First-principles data

| Formula | Space group | Case | Method | Remark | net magnetization [μB/atom] |
|---|---|---|---|---|---|
| Fe2CoCu | P2/m | on the lattice of Fe2CoPd | PBEsol | - | 1.77 |
| cubic Ce-In compound Ce₃In | Pm-3m | - | PBEsol | - | 0.51 |
| VOCl | Pmmn | +1.5% biaxial strain in the (001) plane | rVV10 | - | 0.67 |
| FeNi2Ge | P4/mmm | - | LDA (VWN) | not the ground state | 0.57 |
| cubic rubidium sodium chromium fluoride (Rb₂NaCrF₆) | Fm-3m | - | r²SCAN | - | 0.30 |
| CuCr4AlS8 | F-43m | - | BLYP | - | 0.86 |
| 1T-CrS₂ | - | - | HSE06 | - | 0.71 |
| KCrS2 | R-3m | on the lattice of KTiS2 | LDA (VWN) | - | 0.75 |